DFT results

With r²SCAN+rVV10, we obtain for InTaSe4 [C2/m] a per-atom electron population of the occupied In(5s) states of 1.0, a band center ε_5s − EF of occupied In states of -6.28 eV, a per-atom electron population of the occupied In(5p) states of 1.6, a per-atom electron population of the occupied Ta(5d) states of 3.5, a per-atom electron population of the occupied Se(4p) states of 4.4 and a band center ε_4p − EF of occupied Se states of -2.72 eV.
With r²SCAN+rVV10, we obtain for BaIn2As2 [R-3m] a per-atom electron population of the occupied Ba(5p) states of 6.0, a band center ε_5p − EF of occupied Ba states of -14.11 eV, a per-atom electron population of the occupied In(5s) states of 1.1, a band center ε_5s − EF of occupied In states of -6.15 eV, a per-atom electron population of the occupied In(5p) states of 1.8 and a per-atom electron population of the occupied As(4s) states of 1.6.
With r²SCAN+U, we obtain for MnTiTaO6 [P42nm] a per-atom electron population of the occupied O(2p) states of 4.9 and an oxygen 2p band centre (filled states only, valence band top at zero) of -3.69 eV.
Calculations on Mg(SCN)2·4H2O [P21/c] with r²SCAN+rVV10 yield a per-atom electron population of the occupied N(2p) states of 3.8, a nitrogen 2p band centre (filled states only, valence band top at zero) of -3.23 eV, a per-atom electron population of the occupied H(1s) states of 0.4, a hydrogen 1s band centre (filled states only, valence band top at zero) of -7.83 eV, a per-atom electron population of the occupied C(2p) states of 2.1 and a carbon 2p band centre (filled states only, valence band top at zero) of -3.78 eV.
With r²SCAN+rVV10, we obtain for HfTe [P4/nmm] a per-atom electron population of the occupied Hf(5d) states of 3.2, a band center ε_5d − EF of occupied Hf states of -3.10 eV, a per-atom electron population of the occupied Te(5s) states of 1.7, a band center ε_5s − EF of occupied Te states of -12.80 eV, a per-atom electron population of the occupied Te(5p) states of 4.3 and a band center ε_5p − EF of occupied Te states of -4.52 eV.
With DFT-r2SCAN, we obtain for GdRh3B2 [P6/mmm] a per-atom electron population of the occupied Gd(5d) states of 2.1, a band center ε_5d − EF of occupied Gd states of -2.89 eV, a per-atom electron population of the occupied Gd(4f) states of 7.1, a band center ε_4f − EF of occupied Gd states of -5.15 eV, a per-atom electron population of the occupied Rh(4d) states of 8.2 and a band center ε_4d − EF of occupied Rh states of -3.38 eV.
With DFT-r2SCAN, we obtain for La2IrPdAu [P4/nmm] a per-atom electron population of the occupied La(5d) states of 2.0, a band center ε_5d − EF of occupied La states of -2.56 eV, a per-atom electron population of the occupied La(4f) states of 0.2, a band center ε_4f − EF of occupied La states of -1.89 eV, a per-atom electron population of the occupied Ir(5d) states of 8.1 and a band center ε_5d − EF of occupied Ir states of -2.11 eV.
Calculations on Rb6Si2OS6 [P21/c] with r²SCAN+rVV10 yield a per-atom electron population of the occupied Rb(4p) states of 6.0, a rubidium 4p band centre (filled states only, valence band top at zero) of -10.13 eV, a per-atom electron population of the occupied Si(3p) states of 1.9, a silicon 3p band centre (filled states only, valence band top at zero) of -6.06 eV, a per-atom electron population of the occupied O(2p) states of 5.1 and an oxygen 2p band centre (filled states only, valence band top at zero) of -4.36 eV.
Calculations on CeAgSi2 [Cmcm] with DFT-r2SCAN yield a per-atom electron population of the occupied Si(3p) states of 2.9 and a band center ε_3p − EF of occupied Si states of -3.58 eV.
With r²SCAN+U, we obtain for Cs2SrV3F12 [C2/m] a per-atom electron population of the occupied Cs(5p) states of 6.0, a cesium 5p band centre (filled states only, valence band top at zero) of -8.93 eV, a per-atom electron population of the occupied V(3d) states of 3.1, a vanadium 3d band centre (filled states only, valence band top at zero) of -2.71 eV, a per-atom electron population of the occupied F(2p) states of 5.7 and a fluorine 2p band centre (filled states only, valence band top at zero) of -6.10 eV.
With DFT-r2SCAN, we obtain for LaCF [C2/m] a per-atom electron population of the occupied La(5d) states of 1.4, a band center ε_5d − EF of occupied La states of -4.12 eV, a per-atom electron population of the occupied La(4f) states of 0.2, a band center ε_4f − EF of occupied La states of -3.24 eV, a per-atom electron population of the occupied C(2p) states of 2.8 and a band center ε_2p − EF of occupied C states of -4.06 eV.
Calculations on TlMgUCl6 [P-31c] with r²SCAN+U yield a per-atom electron population of the occupied Cl(3p) states of 5.5 and a chlorine 3p band centre (filled states only, valence band top at zero) of -4.11 eV.
With r²SCAN+rVV10, we obtain for C16H10Br2F4N6O2 [P-1] a per-atom electron population of the occupied N(2p) states of 3.7, a nitrogen 2p band centre (filled states only, valence band top at zero) of -4.36 eV, a per-atom electron population of the occupied Br(4p) states of 4.9, a bromine 4p band centre (filled states only, valence band top at zero) of -2.68 eV, a per-atom electron population of the occupied F(2p) states of 5.2 and a fluorine 2p band centre (filled states only, valence band top at zero) of -6.45 eV.
With DFT-r2SCAN, we obtain for Sr2Pt4Sn3Bi [P-4m2] a per-atom electron population of the occupied Bi(6s) states of 1.8, a band center ε_6s − EF of occupied Bi states of -11.46 eV, a per-atom electron population of the occupied Bi(6p) states of 3.4 and a band center ε_6p − EF of occupied Bi states of -3.68 eV.
Calculations on LaGd3O4Cl4 [Amm2] with DFT-r2SCAN yield a per-atom electron population of the occupied La(5d) states of 1.2, a lanthanum 5d band centre (filled states only, valence band top at zero) of -2.15 eV, a per-atom electron population of the occupied La(4f) states of 0.2, a lanthanum 4f band centre (filled states only, valence band top at zero) of -1.16 eV, a per-atom electron population of the occupied Gd(5d) states of 1.2 and a gadolinium 5d band centre (filled states only, valence band top at zero) of -2.10 eV.
Calculations on Sr2MgAu3As4 [P-4m2] with DFT-r2SCAN yield a per-atom electron population of the occupied Au(5d) states of 9.7, a band center ε_5d − EF of occupied Au states of -5.13 eV, a per-atom electron population of the occupied As(4s) states of 1.8, a band center ε_4s − EF of occupied As states of -11.27 eV, a per-atom electron population of the occupied As(4p) states of 4.2 and a band center ε_4p − EF of occupied As states of -3.57 eV.
With DFT-r2SCAN, we obtain for Pd4BBi [C2/c] a per-atom electron population of the occupied Pd(4d) states of 9.3, a band center ε_4d − EF of occupied Pd states of -3.11 eV, a per-atom electron population of the occupied B(2p) states of 2.3, a band center ε_2p − EF of occupied B states of -4.83 eV, a per-atom electron population of the occupied Bi(6s) states of 1.8 and a band center ε_6s − EF of occupied Bi states of -10.97 eV.
Calculations on C12H11Fe2NO8S2 [P-1] with r²SCAN+rVV10 yield a per-atom electron population of the occupied C(2p) states of 2.4, a carbon 2p band centre (filled states only, valence band top at zero) of -6.19 eV, a per-atom electron population of the occupied O(2p) states of 4.4, an oxygen 2p band centre (filled states only, valence band top at zero) of -6.28 eV, a per-atom electron population of the occupied S(3p) states of 4.2 and a sulfur 3p band centre (filled states only, valence band top at zero) of -3.15 eV.
Calculations on Hf3TiSn2C2 [P3m1] with DFT-r2SCAN yield a per-atom electron population of the occupied Hf(5d) states of 3.0, a per-atom electron population of the occupied Ti(3d) states of 2.8, a band center ε_3d − EF of occupied Ti states of -2.50 eV, a per-atom electron population of the occupied Sn(5s) states of 1.4, a band center ε_5s − EF of occupied Sn states of -7.86 eV and a per-atom electron population of the occupied Sn(5p) states of 2.8.
Calculations on NiSiAsO [P4/nmm] with DFT-r2SCAN yield a per-atom electron population of the occupied Ni(3d) states of 8.8, a band center ε_3d − EF of occupied Ni states of -2.61 eV, a per-atom electron population of the occupied Si(3p) states of 1.3, a band center ε_3p − EF of occupied Si states of -5.43 eV, a per-atom electron population of the occupied As(4s) states of 1.8 and a band center ε_4s − EF of occupied As states of -11.24 eV.
Calculations on ZnSc4Se2S [P2/m] with DFT-r2SCAN yield a per-atom electron population of the occupied S(3p) states of 4.8 and a band center ε_3p − EF of occupied S states of -5.20 eV.
Calculations on C32H24N2O2 [P-1] with r²SCAN+rVV10 yield a per-atom electron population of the occupied N(2p) states of 3.1 and a nitrogen 2p band centre (filled states only, valence band top at zero) of -5.80 eV.
With DFT-r2SCAN, we obtain for Ba2Pt6GaAs [R-3m] a per-atom electron population of the occupied Ga(4p) states of 2.4, a band center ε_4p − EF of occupied Ga states of -3.44 eV, a per-atom electron population of the occupied As(4s) states of 1.5, a band center ε_4s − EF of occupied As states of -12.73 eV, a per-atom electron population of the occupied As(4p) states of 3.8 and a band center ε_4p − EF of occupied As states of -4.82 eV.
Calculations on K2Au(IO3)5 [Cmc21] with DFT-r2SCAN yield a per-atom electron population of the occupied O(2p) states of 4.9 and an oxygen 2p band centre (filled states only, valence band top at zero) of -2.27 eV.
With DFT-r2SCAN, we obtain for Rb3YF6 [Fm-3m] a per-atom electron population of the occupied Rb(4p) states of 6.0, a rubidium 4p band centre (filled states only, valence band top at zero) of -7.25 eV, a per-atom electron population of the occupied Y(4d) states of 1.1, an yttrium 4d band centre (filled states only, valence band top at zero) of -1.20 eV, a per-atom electron population of the occupied F(2p) states of 5.7 and a fluorine 2p band centre (filled states only, valence band top at zero) of -0.60 eV.
Calculations on La5Fe2B6 [R-3m] with DFT-r2SCAN yield a per-atom electron population of the occupied La(5d) states of 2.3, a band center ε_5d − EF of occupied La states of -1.78 eV, a per-atom electron population of the occupied La(4f) states of 0.2, a band center ε_4f − EF of occupied La states of -1.40 eV, a per-atom electron population of the occupied Fe(3d) states of 6.7 and a band center ε_3d − EF of occupied Fe states of -2.32 eV.
Calculations on C2H5N11O2 [P-1] with r²SCAN+rVV10 yield a per-atom electron population of the occupied C(2p) states of 2.1, a carbon 2p band centre (filled states only, valence band top at zero) of -6.14 eV, a per-atom electron population of the occupied H(1s) states of 0.5, a hydrogen 1s band centre (filled states only, valence band top at zero) of -8.09 eV, a per-atom electron population of the occupied O(2p) states of 4.3 and an oxygen 2p band centre (filled states only, valence band top at zero) of -3.74 eV.
Calculations on AlTc3O12 [R3c] with DFT-r2SCAN yield a per-atom electron population of the occupied Al(3p) states of 0.6, an aluminum 3p band centre (filled states only, valence band top at zero) of -4.50 eV, a per-atom electron population of the occupied Tc(4d) states of 4.2, a technetium 4d band centre (filled states only, valence band top at zero) of -4.20 eV, a per-atom electron population of the occupied O(2p) states of 4.7 and an oxygen 2p band centre (filled states only, valence band top at zero) of -1.92 eV.
Calculations on BaPd3Ga [Cm] with DFT-r2SCAN yield a per-atom electron population of the occupied Ga(4p) states of 2.2 and a band center ε_4p − EF of occupied Ga states of -3.01 eV.
With DFT-r2SCAN, we obtain for BaY2AgAu2In3 [Amm2] a per-atom electron population of the occupied Au(5d) states of 9.6, a band center ε_5d − EF of occupied Au states of -4.96 eV, a per-atom electron population of the occupied In(5s) states of 1.3, a band center ε_5s − EF of occupied In states of -5.53 eV, a per-atom electron population of the occupied In(5p) states of 2.5 and a band center ε_5p − EF of occupied In states of -2.35 eV.
With DFT-r2SCAN, we obtain for La6RuIr2Pd [R3] a per-atom electron population of the occupied La(5d) states of 2.0, a band center ε_5d − EF of occupied La states of -2.09 eV, a per-atom electron population of the occupied La(4f) states of 0.2, a band center ε_4f − EF of occupied La states of -2.02 eV, a per-atom electron population of the occupied Ru(4d) states of 7.5 and a band center ε_4d − EF of occupied Ru states of -1.86 eV.
With r²SCAN+U, we obtain for Ac2Cu2O5 [C2/m] a per-atom electron population of the occupied Cu(3d) states of 9.3, a copper 3d band centre (filled states only, valence band top at zero) of -3.71 eV, a per-atom electron population of the occupied Ac(6d) states of 1.1, an actinium 6d band centre (filled states only, valence band top at zero) of -2.56 eV, a per-atom electron population of the occupied Ac(5f) states of 0.4 and an actinium 5f band centre (filled states only, valence band top at zero) of -2.04 eV.